{"formula": "InGaZnO4 (amorphous, surface OH: 6.9 nm⁻²)", "case": "band of the bend of OH bonded to two Zn (the lower in wavenumber of 2 such; one mode per cell) at the reacting site before the step O-H* + O-ZnEt* → (O)2Zn* + C2H6 (earlier: ZnEt2 binds at O-H and loses Et as C2H6), 1.2 nm² surface cell", "xc": "PBEsol", "remark": "not checked against measurements; one small patch, and a learned potential made the glass; less sure, as it couples to atoms that were held; rough, from few k-points", "absolute IR intensity A per cell (E ∥ surface, both directions summed) [km/mol]": 96}
{"formula": "amorphous Ga-Zn mixed oxide with a molar Ga-to-Zn ratio of 1:5", "case": "O atom (bonded to 4 Zn; 3.08 Å from the defect) at an O vacancy holding two H (charge 0; as two H on metals; the missing O was bonded to 4 Zn; nearest metals Zn at 1.6 Å, Zn at 2.1 Å, Zn at 2.1 Å, Zn at 2.7 Å and Zn at 3.5 Å)", "xc": "r²SCAN", "remark": "such values missed their lab check; a learned potential made the glass; includes a lasting rearrangement of the glass; the sign means little, as η is near 1", "C_Q(¹⁷O) [MHz]": -1.73, "quadrupolar asymmetry": 0.98}